Computed values

Formula, Space group, Case, Theory, Remark, Result
Si on Ru's site in amorphous Ru50Ti50, -, mean over sites, DFT (r2SCAN), a learned potential made the glass, Bader charge on the Si atom -0.66 e; atomic volume of Si from Bader analysis 16.7 Å^3; magnetic moment per Si atom 0 μB; nearest-neighbor distance of Si 2.44 Å
Si₂H₆* → 2 SiH₃* on acac-precovered Ir(111) (3.1 acac/nm²), -, "1.61 nm² cell, acac: acetylacetonate", harmonic transition-state theory on RPBE//rev-vdW-DF2, "a bond is so stretched that an adsorbate may be little more than its pieces; the layer rearranges into a higher form than its reference, and a lower one may exist; the layer has a lower arrangement that the search missed; the search may have missed a lower arrangement of the layer; the path may rise further; only an estimate, as no saddle converged", "log10(k_rev/s⁻¹) at 300 °C, per site at unit coverages -10.4"
hydroxylated monoclinic HfO₂(-111) slab carrying 2.3 bridging and 2.3 terminal OH groups per square nanometer, -, "band of the O-H stretch of hydrogen-bonded OH bonded to Hf and In (one mode per cell) at the reacting site after the step O-H* + InMe3 → O-InMe2* + CH4, slab model with a cell area of 1.3 nm²", rev-vdW-DF2, the product may have lower forms, ⟨d⟩ of the stretching bonds 0.977 Å
CH3 adsorbed on Rh(211) precovered with 1.7 (MeCp) per nm², -, 1.78 nm² cell, rev-vdW-DF2, this method missed its lab check on clean surfaces; the layer has a lower arrangement that the search missed; the clean surface's cell may differ in width, weakening of adsorption relative to the clean surface (positive if weaker) -0.02 eV
amorphous In-Ga-O with In:Ga = 3:1, -, "O atom (bonded to 3 In and 1 Ga; 3.99 Å from the defect) at an O vacancy (charge +2; the missing O was bonded to 3 In and 1 Ga; nearest metals In at 2.0 Å, In at 2.0 Å, Ga at 2.2 Å, In at 2.6 Å and Ga at 3.7 Å)", DFT (r2SCAN), "not checked against measurements; a learned potential made the glass; without the cell's charged background, about 0.2 eV higher per unit of positive charge; with the core hole its sign may differ", O 1s BE shift (initial state only) vs. mean O BE of the defect-free film -0.08 eV; initial-state oxygen 1s core-electron binding energy minus that of the same atom without the defect 0.17 eV
amorphous In-Zn-O with In:Zn = 2:1, -, "O atom (neighbours Zn at 1.99 Å (which has 4 O), In at 2.09 Å (6 O), In at 2.11 Å (4 O), In at 2.22 Å (6 O); 3.51 Å from the defect) at an O vacancy (charge 0; the missing O was bonded to 3 In; nearest metals In at 1.7 Å, In at 2.1 Å, In at 3.4 Å, In at 3.6 Å and In at 3.8 Å)", DFT (r2SCAN), such values missed their lab check; a learned potential made the glass; it may ionize in a larger cell, ¹⁷O quadrupole coupling C_Q (eQV_zz/h) 3.14 MHz; quadrupolar asymmetry 0.72
orthorhombic TiSi₂ (titanium disilicide), "Fddd, no. 70", "freestanding (010) thin film (t = 3.09 nm), 45-atomic-layer slab, Si termination on both sides, each truncated 0.72 Å above the underlying Ti layer, axes chosen so that a < b < c", PBEsol on rescaled r²SCAN geometries, -, "electronic density of states at the Fermi energy, N(E_F) 0.421 states/(eV atom)"
MgO (magnesium oxide), -, "aluminum atom occupying a magnesium lattice site paired with a scandium atom occupying a magnesium lattice site, charge +1, spin 1/2, about C2v symmetry, nucleus: O with 6 Mg at 2.07 to 2.11 Å, 4.73 Å from the atom with the most spin, mean of 2 alike", hybrid DFT (HSE06), -, smallest-magnitude principal value of the ¹⁷O hyperfine tensor -4.73 MHz; ¹⁷O HFC principal value A_ii (second largest in magnitude) -4.78 MHz; ¹⁷O principal hyperfine coupling constant (largest in magnitude) -5.36 MHz; core correction A_1c to the ¹⁷O Fermi-contact hyperfine coupling -0.01 MHz
rutile (titanium dioxide), -, "iridium atom occupying a titanium lattice site, charge +1, spin 1, about D2h symmetry, nucleus: O with 3 Ti at 1.94 to 1.98 Å, 3.56 Å from the atom with the most spin, mean of 4 alike", hybrid DFT (HSE06), -, ¹⁷O A_iso -0.78 MHz; ¹⁷O anisotropic HFCC A_aniso (A∥ = A_iso + 2A_aniso) -0.37 MHz; ¹⁷O nuclear quadrupole coupling e²Qq/h 1.78 MHz; η_EFG 0.78; spin-up minus spin-down electron count in the atom's Voronoi cell 0.006 electrons; p-projected spin magnetization within the atom's PAW sphere 0.006 electrons
zinc-blende GaP, F-43m, "Zn on Ga's site next to a vacancy of P, in its lowest form at each charge", DFT (r2SCAN), not checked against measurements, "min eig(P_ij), elastic dipole tensor, q = -1, E_F − E_VBM = 0 (positive for expansion) -14.3 eV; intermediate principal component of the defect elastic dipole in charge state -1, Fermi energy at the valence-band maximum, positive for a defect that expands the host -5.1 eV; elastic dipole tensor, max. principal value (q = -1, E_F at VBM, > 0 for expansion) -2.0 eV"
hydrogen-terminated silicon (100)-(2×1) with one hydrogen atom at each end of every dimer, -, "band of the bend of CH bonded to two C (the 7th highest in wavenumber of 7 such; one mode per cell) at the reacting site after the step Si-H* + CoCp2 → Si-C5H5* + CoH(C5H5), slab model with a cell area of 1.2 nm²", r²SCAN+rVV10, the product may have lower forms, band position (harmonic approximation) 718 cm-1; harmonic vibrational frequency upon H-to-D isotopic substitution 554 cm-1
rutile magnesium fluoride, -, ruthenium in an interstitial position, r²SCAN with HSE06 band edges, a lower state may be missing; less sure for a partly filled d or f shell; an unsure finite-size correction; the host's gap may be too narrow, ε(+3/+2) − E_v 2.90 eV; E_c − ε(+3/+2) 6.56 eV; ε(+2/+1) − E_v 5.02 eV; E_c − ε(+2/+1) 4.45 eV
amorphous In-Zn-O with In:Zn = 1:2, -, "O atom (of a hydroxyl; neighbours Zn at 1.89 Å (which has 4 O), Zn at 1.94 Å (4 O), Zn at 2.05 Å (4 O); H at 1.060 Å; 1.06 Å from the defect) at interstitial H (charge +1; as a hydroxyl; nearest metals Zn at 2.4 Å, Zn at 2.4 Å, Zn at 2.5 Å, Zn at 2.6 Å and In at 2.6 Å)", r²SCAN with a full core hole, such values missed their lab check; a learned potential made the glass, O K-edge absorption onset shift relative to the same atom without the defect 1.30 eV; E_centroid(with defect) − E_centroid(without defect) for the same atom's O K-edge absorption 1.12 eV
diamond(001)-2×1 with the rest of the surface covered by H, -, "reaction SiH3* → SiH2* + H* (decomposition of an adsorbed fragment; the group's H moves to a surface C atom that is bonded to its site) at the two atoms of one dimer (C-SiH3 and bare C), 1.01 nm² simulation cell", transition-state theory on HSE06-D3(BJ)//r²SCAN+rVV10, r2SCAN+rVV10 missed its lab check on barriers, common logarithm of the reaction rate constant over the barrier (s⁻¹) at T = 700 °C 8.1; common logarithm of the reaction rate constant over the barrier (s⁻¹) at T = 900 °C 8.9; common logarithm of the reaction rate constant over the barrier (s⁻¹) at T = 1100 °C 9.5
"Au_6 on Mo(110)-(2×1)-O (0.5 ML, threefold hollow sites)", -, "lowest-energy structure found, unreacted with the surface", RPBE, "the same calculation in r2SCAN+rVV10 missed its lab check; a larger cell may hold a lower, longer shape", "island binding energy per atom with respect to well-separated adatoms (> 0 if bound) -0.02 eV; binding energy of one atom to the rest of the adsorbed cluster, relative to an isolated adatom (positive if bound) -0.23 eV; energy per metal atom referenced to the bulk phase of the metal 0.26 eV; E_bind per atom, free-atom reference (positive = stable) 2.20 eV; splitting energy into 4-atom + 2-atom adsorbed clusters -0.43 eV; splitting energy into 3-atom + 3-atom adsorbed clusters -0.78 eV"
V_O defect in the interface region of Al₂O₃ on GaN(0001), -, depth 1.1 Å in a-Al₂O₃ from interface 2 with the N face (000-1) of GaN, hybrid DFT (HSE06), one site in one model; a nearby site is lower; a lower state of another sort isn't counted; a lower structure may be missing; this method missed its lab check, "E_t − E_v (+2/+1), GaN 1.23 eV"